First-principles data

crystal; symmetry; case; theory; net spin magnetic moment per cell [μB]; largest local magnetic moment (spin contribution) [μB]
Ba3Sn2O7; I4/mmm; Cr substituting for Sn, 1 in 4; r2SCAN+rVV10; 2; 1.770